Calculated properties

Q: What does r2SCAN+rVV10 give for (Mg, Mo) co-doped monoclinic HfO2 (P21/c) with 3.12% Mg and 3.12% Mo on the cation sites (stress-free, one quasi-random Hf30MgMoO64 cell)?
A: The mean atomic charge of Mg from Bader analysis is 1.77 e, the mean atomic charge of Hf from Bader analysis is 2.72 e, the mean atomic charge of Mo from Bader analysis is 2.85 e and the mean atomic charge of O from Bader analysis is -1.35 e.